Simulation summary

Formula; Space group; Case; expt.; Method; Remark; Result
Ag2Tl2AsCl; #31; (100) surface, slab thickness = 6.9 Å; -; PBEsol; -; electron affinity (EA) 3.71 eV
MgHgSeTe; #160; (11-20) surface, slab thickness = 4.4 Å; -; WC; -; calculated lowest direct bandgap 2.088 eV
cesium magnesium fluoride; #221; -; -; vdW-DF-C09; -; highest zone-center phonon frequency of the computed cell 404.8 cm^-1
PtNi3Si4; #6; -; -; r2SCAN; -; "lattice parameter a 5.235 angstrom; unit-cell edge length b 3.401 angstrom; unit cell dimension c 5.719 angstrom; lattice angle β of the conventional cell 90.21 degrees"
Pt3PdSi4; Pm; neutral Pd vacancy, 32-atom cell, from the pure elements; -; PBEsol; -; energy of formation 1.79 eV
Ta3GeO8; #121; -; -; MACE-MPA-0 (machine-learned potential); -; E_form -2.51 eV/atom
ScGaN2; #156; -; -; HSE06; -; calculated lowest direct bandgap 3.302 eV
In2GaAlP4; #156; aluminum-site germanium (GeAl), 1 in every 4 substituted; -; PBE; -; "lattice parameter a 4.063 angstrom; unit cell dimension c 13.28 angstrom; mean dopant–neighbour distance over the 4 closest atoms 2.478 angstrom; ΔV/V (per-atom volumes) 0.583 %"
Rh3Cu2Pd; #189; -; -; revPBE; doubtful: it includes the strain energy of another functional's geometry; energy of mixing ΔE_mix (reference states: RhCu and RhPd, both in space group P-6m2) -8.442 meV/atom
Ga4AlP5; #160; (11-20) surface, slab thickness = 3.8 Å; -; LDA; -; γ_surf 0.82 J m-2
MoSeTe; #62; free-standing 2D crystal, 2-layer stack; -; LDA; doubtful; density of states within about 0.2 eV of the Fermi energy 0.213 states/eV per atom
FeCoPtNi; #47; -; -; PET-OMat-S (machine-learned potential); -; bulk elastic modulus 178 GPa
thortveitite-type Mn2P2O7; C2/m; -; -; PBEsol; not the ground state; E_form -2.00 eV/atom
Al8Te2Se3S3; Cm; sheet, 2 layers; -; HSE06@PBE; doubtful; ionisation energy 5.57 eV
yttrium niobate; #44; (010) surface, slab thickness = 13.2 Å; bulk YNbO4 (C2/c): band gap 4.1 eV; HSE06@PBE; -; calculated band-gap energy 5.47 eV
Fe2CoNi; P4/mmm; (110) surface, 8.2 Å film; -; AM05; doubtful: it includes the strain energy of another functional's geometry; γ_surf 2.57 J m-2
RhPd2; -; slab cut parallel to the (0001) plane, thickness ≈ 14 Å, indexed as {111} in the underlying cubic cell, Cu substituted for the outermost Pd; -; r²SCAN+rVV10; doubtful; E_vac − EF 4.66 eV
Al4PAs3; Cm; (010) surface, 6.0 Å film; -; MACE-MPA-0 (machine-learned potential); -; γ_surf 0.68 J m-2
Ge5Si3; #25; neutral germanium vacancy defect (VGe) (next to 1 Ge and 3 Si), 32-atom simulation cell, Si-rich chemical potentials; -; PET-MAD-S 1.6 (machine-learned potential); -; energy of formation 3.53 eV
SnPtS4; -; free-standing 2D crystal; -; MACE-MPA-0 (machine-learned potential); -; E_form -0.36 eV/atom
Ba2PtH6; #64; (110) surface, slab thickness = 8.2 Å; -; HSE06; -; ionisation energy 4.36 eV
InAlPSb; #160; (11-20) surface, slab thickness = 6.3 Å; -; r2SCAN; -; ionisation energy 5.15 eV
TiMoNH; R3m; (11-20) surface, 5.9 Å film; -; PBE; -; density of states within about 0.2 eV of the Fermi energy 0.709 states/eV per atom
wurtzite indium arsenide; #186; (10-10) surface, slab thickness = 15.1 Å; InAs (F-43m): ionisation energy 5.42 eV; TPSS; -; ionisation energy 4.87 eV